{"compound": "InSc3O6", "space_group": "R3", "method": "PBEsol", "formation enthalpy [eV atom⁻¹]": -3.10}